DFT results

We ran the study of a defect in HSE06 (with r2SCAN's lattice and size correction) on H in an interstitial position (H(i)) in CuHgTeBr (Pmma) and found that its depth of the defect donor level from the conduction band edge (HSE06 hybrid functional) is 1.06 eV, its HSE06 acceptor ionisation energy of the defect, measured from the top of the valence band is 0.71 eV, its HSE06 trap depth of the deepest defect level, relative to the nearest band edge is 0.71 eV and its H⁺ interstitial formation energy at the valence band edge with respect to gas-phase H2 (HSE06 hybrid functional) is 1.23 eV.

When iron tungsten oxide (FeWO4) (Cmmm) is calculated with r2SCAN+U, the ΔEf is -1.96 eV atom⁻¹. In the lab, FeWO4 (P2/c) shows a formation enthalpy of -1155 kJ/mol (298 K).

When the Sc-Mg-Sn compound Sc2Mg7Sn (P4/mmm) is calculated with r2SCAN meta-GGA (remark: the magnetic order is undecided), the net magnetic moment μ is 0.00 μ_B/atom.

We ran r2SCAN meta-GGA on molybdenum phosphide (Mo3P4) (P63/mmc) and found that its net magnetic moment μ is 0.00 μ_B/atom.

When Al4Si33C36 (P1) is calculated with r2SCANh, the volume per atom is 10.4 A^3/atom.

We ran r2SCAN meta-GGA on a (100) slab of barium hafnium oxide (Ba3Hf5O13) (Pmma) and found that its surface energy γ is 1.17 J m-2.

We ran PBEsol, at the ground state's structure on LaOBr (I4/mmm) and found that its estimated EC − E_5d(Ce³⁺) is 0.48 eV.

We ran r2SCAN meta-GGA on the Zr-Ag-Hg compound Zr3AgHg2 (Cmmm) and found that its net magnetic moment μ is 0.00 μ_B/atom.

We ran HSE06 hybrid DFT on rock-salt LiBr (Fm-3m) and found that its calculated Eg^dir is 6.31 eV. In the lab, LiBr (Fm-3m) shows a band gap of 7.95 eV (NaCl structure).

We ran r2SCAN meta-GGA on NiIr2Pt6 (Immm) and found that its ΔEf is 0.03 eV atom⁻¹.

When a (0001) slab of Ni-Pt-In-Ga compound Ni2PtIn2Ga4 (P-3m1) (treated as non-magnetic) is calculated with r2SCAN meta-GGA, the surface energy γ is 0.65 J m-2.

We ran r2SCAN meta-GGA on hafnium tantalum carbide (Hf4TaC5) (R-3m) and found that its net magnetic moment μ is 0.00 μ_B/atom.

We ran r2SCAN meta-GGA on the (10-10) surface of δ-MoN (P63mc) (slab: large) and found that its r²SCAN adsorption energy of CO is -1.80 eV.

When niobium sulfide (Nb5S2) (I4/mmm) is calculated with r2SCAN+D4, the volumetric mass density is 7.28 g/cm3, the decomposition energy (negative if stable) is 46 meV per atom and the Fermi-level density of states is 0.68 per eV per atom.

When a (110) slab of technetium silicide (TcSi) (Pm-3m) is calculated with r2SCAN meta-GGA, the surface energy γ is 1.89 J m-2.

When Ba4Sb6O19 (I23) is calculated with r2SCAN meta-GGA, the net magnetic moment μ is 0.00 μ_B/atom.